First-principles data

loss of one O atom from adsorbed WO₂Cl to the W(110) surface, leaving WOCl* and O*; rev-vdW-DF2; breaking W-O bond distance at the TS 3.10 Å; imaginary frequency of the transition state (magnitude, rigid slab) 165 cm⁻¹; Bader charge on the adsorbate in the transition state (net) -1.65 e; ZPE difference between transition state and initial state -0.01 eV
amorphous In-Ga-Zn oxide (In:Ga:Zn = 1:2:1), O atom (neighbours Ga at 1.85 Å (which has 4 O), Ga at 1.85 Å (4 O), Ga at 2.04 Å (6 O); 2.68 Å from the defect) at an O vacancy (charge +2; the missing O was bonded to 2 In and 1 Ga; nearest metals In at 2.4 Å, Ga at 2.6 Å, Ga at 2.8 Å, In at 3.0 Å and Ga at 3.2 Å); r²SCAN with half a core hole (remark: such values missed their lab check; a learned potential made the glass); O K-edge onset energy relative to that of the same atom in the defect-free cell 0.11 eV; O K-edge XAS centroid shift vs. the same atom in the defect-free structure -0.11 eV
gas-phase reaction Al(N(CH3)2)2I → Al(N(CH3)2)I + N(CH3)2; a collision-limit estimate on PBE0-D3(BJ) with Lindemann falloff (remark: not checked against measurements); common logarithm of an upper bound to k in s⁻¹ at 300 °C, N₂ bath gas at 100 Pa -12.0
amorphous In-Ga-O with In:Ga = 1:2, Ga atom (with a share of the trapped electrons; neighbours O at 1.84, 1.84 and 1.94 Å; nearest metal In at 2.70 Å; 3.44 Å from the defect) at interstitial H (charge -1; as a hydroxyl; nearest metals In at 2.6 Å, In at 2.8 Å, Ga at 2.9 Å, Ga at 3.0 Å and Ga at 3.4 Å); HSE06 ΔSCF on r²SCAN geometries (remark: not checked against measurements; a learned potential made the glass; metals trap two of the electrons, and in HSE06 such forms are almost never as stable as charge +1; without the cell's charged background, about 0.2 eV higher per unit of positive charge); Ga 2p BE shift vs. mean Ga BE of the defect-free film -0.41 eV
the gas-phase ion-pair formation e⁻ + TiH2 → TiH⁺ + H⁻ + e⁻; ωB97M-V//ωB97X-D3(BJ) (remark: not checked against measurements); thermochemical threshold at 0 K 8.48 eV
clean InP(110), surface In atom (bonded to 3 P, and to O of the adsorbate; 0.5 Å below the adsorbate-free surface's top heavy atom) beside intact adsorbed EtOH, adsorption density 0.68 nm⁻²; PBEsol ΔSCF on r²SCAN+rVV10 geometries (remark: its lab check passed, but had no case like this); ΔE_B(In 3d5/2) relative to the substrate line 0.09 eV
amorphous Ga-Zn-O with Ga:Zn = 1:1, O atom (bonded to 3 Ga; 2.86 Å from the defect) at an O vacancy holding one H (charge +1; as H on metal; the missing O was bonded to 3 Ga; nearest metals Ga at 1.7 Å, Ga at 2.0 Å, Ga at 2.7 Å, Zn at 3.2 Å and Zn at 3.2 Å); HSE06 on r²SCAN geometries (remark: such values missed their lab check; a learned potential made the glass); ¹⁷O quadrupole coupling C_Q (eQV_zz/h) 3.98 MHz
wurtzite GaN alloyed with Lu at 16.7% of the cation sites, (0001) epitaxial film, biaxial strain of -1%, alloy modelled by one Ga₄₀Lu₈N₄₈ SQS, spatially uniform P reversal passing through hexagonal BN-like layers; DFT-LDA (remark: not checked against measurements); polarization switching barrier 507.0 meV per formula unit; energy offset of the reversed-polarization state from the starting state, without dopant migration 1.9 meV per formula unit; switched charge density along c divided by two (P_s) 130.3 μC/cm²
α-cristobalite SiO2(101) with 4.9 single silanols per nm², band of the Si-O stretch of OH bonded to Hf and Si (mixed with the motion of the slab's own bonds; one mode per cell) at the reacting site after the step O-H* + HfCl4 → O-HfCl3* + HCl, 1.6 nm² cell; rev-vdW-DF2 (remark: such values missed their lab check in r2SCAN+rVV10; the product may have lower forms; less sure, as it couples to atoms that were held); vibrational frequency in the harmonic approximation 799 cm⁻¹
α-Al2O3 (R-3c), Os on Al's site, net spin 1 μB at charge -2 and 0 μB at charge -3; HISS (remark: one charge is never the lowest (negative U); a lower electronic state was found; one vibration describes it poorly; such values missed their lab check); Huang–Rhys factor in charge state -2, starting from the geometry of charge state -3 69; effective phonon frequency ħΩ for charge state -2 in the -2/-3 configuration coordinate diagram 40 meV; Huang–Rhys factor in charge state -3, starting from the geometry of charge state -2 60; effective phonon frequency ħΩ for charge state -3 in the -2/-3 configuration coordinate diagram 49 meV
non-defective Si–O linkage near the a-SiO₂/a-InGaZnO₄ heterointerface (model 2), 0.8 Å into the amorphous SiO2 from interface 2, total charge 0, reaction: Si-O + H2 → Si-H + H-O; r²SCAN+rVV10 (remark: one path at one site in one model; not checked against measurements); energy of the reaction-path starting point relative to the neutral site and H₂ at infinite separation 0.08 eV; final-state energy relative to the isolated neutral site and gas-phase H₂ 1.57 eV
gas-phase ion-pair formation e⁻ + Co(allyl)(CO) → Co(CO)⁺ + allyl⁻ + e⁻; B2GP-PLYP-D3(BJ)//ωB97X-D3(BJ) (remark: not checked against measurements); thermochemical threshold at 0 K 9.10 eV
amorphous phase of In-Ga-Zn-O with 3:1:1 cation stoichiometry, O atom (bonded to 3 In and 1 Ga; 2.72 Å from the defect) at interstitial H (charge -1; as a hydroxyl; nearest metals Zn at 2.3 Å, Zn at 2.4 Å, Ga at 2.5 Å, Ga at 2.6 Å and In at 2.6 Å); DFT (r2SCAN) (remark: such values missed their lab check; a learned potential made the glass; it may ionize in a larger cell; metals trap two of the electrons, and in HSE06 such forms are almost never as stable as charge +1; the sign means little, as η is near 1); ¹⁷O quadrupole coupling C_Q (eQV_zz/h) -2.34 MHz; EFG asymmetry parameter η 0.96
gaseous MnCl(CO)4⁻, doublet, anion of: tetracarbonylchloromanganese; ωB97X-D3(BJ); largest carbon–manganese–chlorine bond angle 131 degrees
amorphous In-Ga-Zn oxide (In:Ga:Zn = 3:1:2), O atom (bonded to 4 In; 2.78 Å from the defect) at interstitial H (charge +1; as a hydroxyl; nearest metals In at 2.4 Å, In at 2.6 Å, In at 2.8 Å, In at 2.9 Å and In at 3.4 Å); LAK on r²SCAN geometries (remark: such values missed their lab check; a learned potential made the glass); ¹⁷O quadrupole coupling C_Q (eQV_zz/h) 1.64 MHz
amorphous Ga-Zn-O with Ga:Zn = 1:2, 84 O atoms, pristine, quenched model 2; LAK on r²SCAN geometries (remark: such values missed their lab check; a learned potential made the glass); avg. ¹⁷O QCC magnitude (C_Q, all sites) 3.46 MHz; mean absolute ¹⁷O C_Q of the 39 OM3 sites (M = metal) 4.50 MHz; mean absolute ¹⁷O C_Q of the 44 OM4 sites (M = metal) 2.51 MHz